Computed values

NaAgLiRhH6 in F-43m, no. 216 / PBEsol (remark: doubtful: the cell and its end members may not have kept one structure) / formation energy referenced to the Fm-3m phases of Na2LiRhH6 and Ag2LiRhH6: -8.596 meV/atom
intermetallic W4Rh in I4/m, no. 87, with the lattice vectors of W4Ag / r²SCAN+SOC / computed electronic band gap: 0.00 eV
Pd3Al in P63/mmc / PBEsol / lowest zone-center optical phonon frequency (negative if imaginary): -82.17 cm⁻¹
TiWSe2Te2 in P3m1, no. 156, with the lattice vectors of NbWSe2Te2 / rVV10 / mean density of states in a window of roughly ±0.2 eV centred on EF: 0.362 states/eV per atom